Task: estimate the DFT (r2SCAN) result for RbCu3S2 in C2/m.
Answer: rms displacement at 298 K (S, a) 0.102 Å, rms displacement at 298 K (S, b) 0.118 Å and rms displacement at 298 K (S, c) 0.121 Å

Task: estimate the DFT (r2SCAN) result for La3AgSiSe7 in P63.
Answer: rms displacement at 298 K (Se, c) 0.096 Å and rms displacement at 298 K (Se, perpendicular to c) 0.097 Å

Task: estimate the DFT (r2SCAN) result for B6GdH24K3 in P2_1/c.
Answer: rms displacement at 298 K (B, a) 0.184 Å, rms displacement at 298 K (B, b) 0.174 Å, rms displacement at 298 K (B, c) 0.184 Å, rms displacement at 298 K (H, a) 0.263 Å, rms displacement at 298 K (H, b) 0.252 Å and rms displacement at 298 K (H, c) 0.263 Å

Task: estimate the r2SCAN+rVV10 result for orthorhombic SiS2 in Ibam.
Answer: rms displacement at 298 K (Si, a) 0.169 Å, rms displacement at 298 K (Si, b) 0.164 Å, rms displacement at 298 K (Si, c) 0.102 Å, rms displacement at 298 K (S, a) 0.185 Å, rms displacement at 298 K (S, b) 0.182 Å and rms displacement at 298 K (S, c) 0.125 Å

Q: What does r2SCAN+rVV10 give for AgAuGa2Te4 in I-4?
A: The rms displacement at 298 K (Ag, c) is 0.172 Å, the rms displacement at 298 K (Ag, perpendicular to c) is 0.174 Å, the rms displacement at 298 K (Au, c) is 0.192 Å, the rms displacement at 298 K (Au, perpendicular to c) is 0.203 Å, the rms displacement at 298 K (Ga, c) is 0.121 Å and the rms displacement at 298 K (Ga, perpendicular to c) is 0.122 Å.

Q: What does r2SCAN+U give for CrCuMn2O6 in P1?
A: The rms displacement at 298 K (Cr, a) is 0.056 Å, the rms displacement at 298 K (Cr, b) is 0.057 Å, the rms displacement at 298 K (Cr, c) is 0.058 Å, the rms displacement at 298 K (O, a) is 0.069 Å, the rms displacement at 298 K (O, b) is 0.069 Å and the rms displacement at 298 K (O, c) is 0.071 Å.

Q: What does r2SCAN+U give for Co2O5P in C2/c?
A: The rms displacement at 298 K (Co, a) is 0.066 Å, the rms displacement at 298 K (Co, b) is 0.065 Å, the rms displacement at 298 K (Co, c) is 0.075 Å, the rms displacement at 298 K (P, a) is 0.057 Å, the rms displacement at 298 K (P, b) is 0.056 Å and the rms displacement at 298 K (P, c) is 0.061 Å.

Task: estimate the DFT (r2SCAN) result for 6H-perovskite Ba3O9Sb2Zn.
Answer: rms displacement at 298 K (O, c) 0.100 Å and rms displacement at 298 K (O, perpendicular to c) 0.101 Å

Q: What does r2SCAN+rVV10 give for Ag3Se2TaTe2 in Cmm2?
A: The rms displacement at 298 K (Te, a) is 0.130 Å, the rms displacement at 298 K (Te, b) is 0.156 Å, the rms displacement at 298 K (Te, c) is 0.153 Å, the rms displacement at 298 K (Se, a) is 0.157 Å, the rms displacement at 298 K (Se, b) is 0.132 Å and the rms displacement at 298 K (Se, c) is 0.145 Å.

Task: estimate the r2SCAN+rVV10 result for Ba2La2Se5 in Cmce.
Answer: rms displacement at 298 K (Ba, a) 0.089 Å, rms displacement at 298 K (Ba, b) 0.110 Å, rms displacement at 298 K (Ba, c) 0.110 Å, rms displacement at 298 K (La, a) 0.100 Å, rms displacement at 298 K (La, b) 0.091 Å and rms displacement at 298 K (La, c) 0.089 Å

Q: What does r2SCAN+rVV10 give for Hg3S4Tl2 in C2/c?
A: The rms displacement at 298 K (S, a) is 0.142 Å, the rms displacement at 298 K (S, b) is 0.124 Å and the rms displacement at 298 K (S, c) is 0.144 Å.

Q: What does DFT (r2SCAN) give for LaPd2Si2 in I4/mmm?
A: The rms displacement at 298 K (La, c) is 0.076 Å, the rms displacement at 298 K (La, perpendicular to c) is 0.073 Å, the rms displacement at 298 K (Pd, c) is 0.081 Å, the rms displacement at 298 K (Pd, perpendicular to c) is 0.094 Å, the rms displacement at 298 K (Si, c) is 0.080 Å and the rms displacement at 298 K (Si, perpendicular to c) is 0.082 Å.

Q: What does DFT (r2SCAN) give for RbMg(CO3)F in P-62m?
A: The rms displacement at 298 K (O, c) is 0.165 Å, the rms displacement at 298 K (O, perpendicular to c) is 0.152 Å, the rms displacement at 298 K (F, c) is 0.086 Å and the rms displacement at 298 K (F, perpendicular to c) is 0.149 Å.

Q: What does DFT (r2SCAN) give for Cu3SSe2TaTe in Cm?
A: The rms displacement at 298 K (Cu, a) is 0.120 Å, the rms displacement at 298 K (Cu, b) is 0.119 Å, the rms displacement at 298 K (Cu, c) is 0.119 Å, the rms displacement at 298 K (Ta, a) is 0.081 Å, the rms displacement at 298 K (Ta, b) is 0.080 Å and the rms displacement at 298 K (Ta, c) is 0.080 Å.

Q: What does DFT (r2SCAN) give for CaRuO3 in Cmcm?
A: The rms displacement at 298 K (O, a) is 0.069 Å, the rms displacement at 298 K (O, b) is 0.073 Å and the rms displacement at 298 K (O, c) is 0.069 Å.

Task: estimate the DFT (r2SCAN) result for BeSe2Zn in P-4m2.
Answer: rms displacement at 298 K (Zn, c) 0.097 Å, rms displacement at 298 K (Zn, perpendicular to c) 0.101 Å, rms displacement at 298 K (Be, c) 0.100 Å, rms displacement at 298 K (Be, perpendicular to c) 0.101 Å, rms displacement at 298 K (Se, c) 0.084 Å and rms displacement at 298 K (Se, perpendicular to c) 0.085 Å

Q: What does DFT (r2SCAN) give for AlInP2 in I-42d?
A: The rms displacement at 298 K (In, c) is 0.094 Å, the rms displacement at 298 K (In, perpendicular to c) is 0.093 Å, the rms displacement at 298 K (Al, c) is 0.086 Å, the rms displacement at 298 K (Al, perpendicular to c) is 0.088 Å, the rms displacement at 298 K (P, c) is 0.085 Å and the rms displacement at 298 K (P, perpendicular to c) is 0.085 Å.

Task: estimate the DFT (r2SCAN) result for Mg3PtO2(BO3)2 in C2/m.
Answer: rms displacement at 298 K (B, a) 0.065 Å, rms displacement at 298 K (B, b) 0.071 Å, rms displacement at 298 K (B, c) 0.061 Å, rms displacement at 298 K (O, a) 0.069 Å, rms displacement at 298 K (O, b) 0.079 Å and rms displacement at 298 K (O, c) 0.065 Å

Task: estimate the r2SCAN+U result for MgO8P2SrV in P-1.
Answer: rms displacement at 298 K (V, a) 0.070 Å, rms displacement at 298 K (V, b) 0.082 Å, rms displacement at 298 K (V, c) 0.074 Å, rms displacement at 298 K (P, a) 0.065 Å, rms displacement at 298 K (P, b) 0.077 Å and rms displacement at 298 K (P, c) 0.074 Å

Q: What does DFT (r2SCAN) give for B2CRh2Y in I4/mmm?
A: The rms displacement at 298 K (Y, c) is 0.094 Å, the rms displacement at 298 K (Y, perpendicular to c) is 0.085 Å, the rms displacement at 298 K (Rh, c) is 0.074 Å, the rms displacement at 298 K (Rh, perpendicular to c) is 0.061 Å, the rms displacement at 298 K (B, c) is 0.074 Å and the rms displacement at 298 K (B, perpendicular to c) is 0.082 Å.

Q: What does DFT (r2SCAN) give for AgTi2 in I4/mmm?
A: The rms displacement at 298 K (Ti, c) is 0.077 Å, the rms displacement at 298 K (Ti, perpendicular to c) is 0.072 Å, the rms displacement at 298 K (Ag, c) is 0.099 Å and the rms displacement at 298 K (Ag, perpendicular to c) is 0.084 Å.

Task: estimate the r2SCAN+rVV10 result for Bi2S6Sr5Te2 in P-3m1.
Answer: rms displacement at 298 K (S, c) 0.098 Å and rms displacement at 298 K (S, perpendicular to c) 0.096 Å

Task: estimate the DFT (r2SCAN) result for CdCuO4V in Cmcm.
Answer: rms displacement at 298 K (Cu, a) 0.217 Å, rms displacement at 298 K (Cu, b) 0.148 Å, rms displacement at 298 K (Cu, c) 0.088 Å, rms displacement at 298 K (Cd, a) 0.091 Å, rms displacement at 298 K (Cd, b) 0.101 Å and rms displacement at 298 K (Cd, c) 0.080 Å

Q: What does r2SCAN+rVV10 give for Cs2Li3I5 in C2/m?
A: The rms displacement at 298 K (I, a) is 0.179 Å, the rms displacement at 298 K (I, b) is 0.187 Å and the rms displacement at 298 K (I, c) is 0.181 Å.

Task: estimate the DFT (r2SCAN) result for Ca2O6OsSc in P2_1/c.
Answer: rms displacement at 298 K (Os, a) 0.050 Å, rms displacement at 298 K (Os, b) 0.049 Å, rms displacement at 298 K (Os, c) 0.050 Å, rms displacement at 298 K (O, a) 0.078 Å, rms displacement at 298 K (O, b) 0.079 Å and rms displacement at 298 K (O, c) 0.080 Å

Task: estimate the r2SCAN+rVV10 result for Ba3Bi2Te2S4 in R-3m.
Answer: rms displacement at 298 K (Ba, c) 0.110 Å, rms displacement at 298 K (Ba, perpendicular to c) 0.098 Å, rms displacement at 298 K (Bi, c) 0.136 Å, rms displacement at 298 K (Bi, perpendicular to c) 0.132 Å, rms displacement at 298 K (Te, c) 0.124 Å and rms displacement at 298 K (Te, perpendicular to c) 0.109 Å

Q: What does DFT (r2SCAN) give for orthorhombic ruthenium sesquisilicide?
A: The rms displacement at 298 K (Ru, a) is 0.050 Å, the rms displacement at 298 K (Ru, b) is 0.052 Å, the rms displacement at 298 K (Ru, c) is 0.048 Å, the rms displacement at 298 K (Si, a) is 0.085 Å, the rms displacement at 298 K (Si, b) is 0.088 Å and the rms displacement at 298 K (Si, c) is 0.069 Å.

Task: estimate the DFT (r2SCAN) result for PdSiZr in Pnma.
Answer: rms displacement at 298 K (Si, a) 0.067 Å, rms displacement at 298 K (Si, b) 0.064 Å and rms displacement at 298 K (Si, c) 0.069 Å

Task: estimate the DFT (r2SCAN) result for silver metasilicate (Ag2SiO3) in P2_12_12_1.
Answer: rms displacement at 298 K (O, a) 0.111 Å, rms displacement at 298 K (O, b) 0.111 Å and rms displacement at 298 K (O, c) 0.114 Å

Q: What does DFT (r2SCAN) give for lanthanum oxytelluride (La2O2Te) in P6_3/mmc?
A: The rms displacement at 298 K (La, c) is 0.070 Å, the rms displacement at 298 K (La, perpendicular to c) is 0.075 Å, the rms displacement at 298 K (O, c) is 0.084 Å, the rms displacement at 298 K (O, perpendicular to c) is 0.095 Å, the rms displacement at 298 K (Te, c) is 0.076 Å and the rms displacement at 298 K (Te, perpendicular to c) is 0.086 Å.

Task: estimate the DFT (r2SCAN) result for La2S5Th in Pnma.
Answer: rms displacement at 298 K (S, a) 0.094 Å, rms displacement at 298 K (S, b) 0.090 Å and rms displacement at 298 K (S, c) 0.090 Å

Task: estimate the DFT (r2SCAN) result for B2O6SrZr in R-3.
Answer: rms displacement at 298 K (Sr, c) 0.087 Å, rms displacement at 298 K (Sr, perpendicular to c) 0.099 Å, rms displacement at 298 K (Zr, c) 0.080 Å, rms displacement at 298 K (Zr, perpendicular to c) 0.066 Å, rms displacement at 298 K (B, c) 0.089 Å and rms displacement at 298 K (B, perpendicular to c) 0.075 Å